DFT results

At the RPBE//r2SCAN+rVV10 level, the etch step (*Si)(*SiH)2Si(OH) + H2O(g) → (*SiH)2Si(OH)2 + *SiH (H2O breaking the Si-Si back bond) on Si(110) surface with each topmost Si atom bonded to one H atom (lateral cell size: 1.25 nm²) (remark: r2SCAN+rVV10 missed its lab check on barriers) shows an activation barrier (from the adsorbed state) of 1.63 eV, a transition-state energy (relative to the separated reactants) of 1.48 eV and a reverse barrier of 1.64 eV.
At the optB88-vdW//rev-vdW-DF2 level, the reaction Ru(acac)3(g) + [Al(N(CH3)2)3]2(g) → Ru(s) + 2 Al(N(CH3)2)2(acac)(g) + Hacac(g) + 2 CH3NCH2(g) + 1/2 H2(g) (Hacac: acetylacetone (enol), acac: acetylacetonate) (remark: this method missed its lab check, putting depositions too far uphill) shows an electronic reaction energy of 0.33 eV, a reaction free energy with each gas at 1 bar (200 °C) of -3.02 eV, a reaction free energy with each gas at 1 bar (300 °C) of -3.63 eV and a reaction free energy with each gas at 1 bar (400 °C) of -4.25 eV.